We ran r2SCAN+U and HSE06 on monoclinic Cr(SO4)F (space group C2/c) and found that its static dielectric constant ε0 is 6.

We ran r2SCAN on monoclinic TlV3O8 (space group P21/m) and found that its static dielectric constant ε0 is 22.